Computed values

compound	case	method	remark	result
In-Ga-Zn oxide (amorphous, 3:2:1 metal atomic ratio)	24 Ga atoms, non-defective cell, melt-quench realization 4	DFT-r2SCAN	such values missed their lab check; a learned potential made the glass	mean size of the quadrupole coupling C_Q of ⁷¹Ga (over all) 17.9 MHz; mean size of the quadrupole coupling C_Q of ⁷¹Ga (over the 14 bonded to 4 O) 15.2 MHz; mean size of the quadrupole coupling C_Q of ⁷¹Ga (over the 10 bonded to 5 O) 21.6 MHz
amorphous form of Ga$_2$O$_3$	72 Ga atoms, non-defective cell, melt-quench realization 8	HSE06 on r²SCAN geometries	such values missed their lab check; a learned potential made the glass	mean size of the quadrupole coupling C_Q of ⁷¹Ga (over all) 17.6 MHz; mean size of the quadrupole coupling C_Q of ⁷¹Ga (over the 38 bonded to 4 O) 18.0 MHz; mean size of the quadrupole coupling C_Q of ⁷¹Ga (over the 28 bonded to 5 O) 18.0 MHz; mean size of the quadrupole coupling C_Q of ⁷¹Ga (over the 6 bonded to 6 O) 13.5 MHz